Compound & Space group & System & Functional & Remark & Result & measured \\
\hline
Gd3ScN & Pm-3m & - & PBEsol+SOC & - & average DOS within approximately ±0.2 eV of the Fermi level 1.226 states/eV per atom; maximum local spin moment 6.864 μ_B; maximum absolute local orbital moment 0.032 μ_B & - \\
Zn4SeTe3 & Cmmm & - & GAM & - & formation energy per atom 0.05 eV/atom & - \\
tetragonal CaRhGe$_{3}$ & I4mm, tetragonal & - & DFT (r2SCAN) & - & formation energy per atom -0.56 eV/atom & - \\
tetragonal BaMg$_{4}$Ga$_{2}$Pb & P4/mmm, tetragonal & - & DFT (r2SCAN) & - & formation energy per atom -0.32 eV/atom & - \\
tetragonal Cu$_{2}$ZnPbSe$_{4}$ & I$\bar{4}$, tetragonal & at 4 GPa & DFT (r2SCAN) & without LO-TO splitting & highest optical phonon frequency at Γ 227 cm⁻¹ & - \\
ErFe2Si2 & I4/mmm & +1% biaxial strain in the (001) plane & rev-vdW-DF2+U & - & total magnetic moment per atom 0.58 μB/atom & - \\
orthorhombic MgFe$_{2}$O$_{3}$ & Immm, orthorhombic & - & TM & - & total magnetic moment per atom 1.33 μB/atom & - \\
orthorhombic Fe$_{3}$PtB$_{2}$ & Fmm2, orthorhombic & on the lattice of Fe3NiB2 & optB86b-vdW & - & average DOS within approximately ±0.2 eV of the Fermi level 0.724 states/eV per atom; electron spin polarization in an energy window around E$_{F}$ -26.83 %; maximum local spin moment 1.913 μ_B & - \\
orthorhombic Nb$_{2}$PtAu & Cmmm, orthorhombic & - & DFT (PBEsol) & - & Voigt-Reuss-Hill Poisson ratio ν$_{VRH}$ 0.307; longitudinal wave velocity of the polycrystalline aggregate 4.988 km/s; transverse elastic wave velocity in the polycrystal 2.633 km/s; Debye temperature derived from elastic moduli 345.3 K & - \\
cubic Ba$_{3}$GeO$_{5}$ & P$\bar{4}$3m, cubic & - & DFT (PBEsol) & - & wavenumber of the lowest-lying optical phonon at the Brillouin zone centre (negative if imaginary) 52.19 cm⁻¹; orientationally averaged electronic relative permittivity ε$_{r}$,∞ 3.750; directionally averaged long-wavelength refractive index 1.937; refractive index difference n$_{e}$ − n$_{o}$ 0.000 & Ba3GeO5 (tetragonal): refractive index 1.91 (at 589 nm, greatest principal value) \\
tetragonal As1 Ga1 S4 & I-4 & at p = 1.5 GPa & GLLB-SC & - & computed bandgap energy 2.95 eV & - \\
monoclinic LiO$_{2}$Cl & C2/c, monoclinic & - & DD-r2SCANH & - & computed minimum vertical band gap 6.053 eV & - \\